DFT results

With HSE06, we obtain for FrZnAs in P-6m2 a calculated smallest direct gap of 0.681 eV. Calculations on ordered CdS0.5Te0.5 in Pmc21, orthorhombic with HSE06 yield a calculated smallest direct gap of 1.490 eV. Calculations on a (100) slab of GaAl2P2Sb in I-4m2, tetragonal (6.0 Å thin film) with HLE16 (remark: doubtful: the gap is so narrow that the bands may be crossed or inverted) yield a calculated smallest direct gap of 0.794 eV. With HISS+SOC, we obtain for a (010) slab of CsHS2O7 in P-1, triclinic (7.6 Å thin film) a calculated smallest direct gap of 8.111 eV. With HISS, we obtain for a (100) slab of CdHg2SSe2 in Cmc21, orthorhombic (12.8 Å thin film) a calculated smallest direct gap of 1.858 eV. Calculations on a (100) slab of ordered HgSe0.2Te0.8 in I-4, tetragonal (15.3 Å thin film) with HSE06 yield a calculated smallest direct gap of 1.305 eV. With HSE06+D3, we obtain for tetragonal H4NI a calculated smallest direct gap of 4.796 eV and a hole mass (harmonic mean over directions) of 1.589 m_e. With HISS+SOC, we obtain for a (010) slab of Ga3Al2PAs4 in Cm, monoclinic (8.0 Å thin film) a calculated smallest direct gap of 2.060 eV.